DFT results

formula & symmetry & system & functional & remark & highest Γ-point phonon frequency [cm^-1] \\
\hline
Zn2Na4CS2 & P4/mmm & - & PET-OMat-S (machine-learned potential) & without LO-TO splitting & 334 \\
niobium diselenide (NbSe2) & - & free-standing 2D crystal, biaxial strain ε∥ = -0.5% & DFT-LDA & without LO-TO splitting & 298 \\